crystal & system & theory & remark & initial-state contribution to the Hf 4f core-level shift relative to the average line inside defect-free monoclinic HfO$_{2}$ [eV] & final-state component of the Hf 4f CLS vs. the mean line in the interior of pristine m-HfO$_{2}$ [eV] \\
\hline
m-HfO$_{2}$(001) on a-SiO$_{2}$ & Hf atom (bonded to 5 O at 1.97 to 2.29 Å; 1.9 Å from the defect's centre; 1.1 Å into the monoclinic HfO2 from the interface) at an O vacancy (charge +1; spin moment 1 μB; 0.7 Å into the monoclinic HfO2 from the interface) in a stack & PBEsol ΔSCF on HSE06 geometries & atoms' shifts narrowly missed their lab check; one small model of the interface; the frozen core made Hf's shifts 21% too large in test molecules & 0.54 & -0.30 \\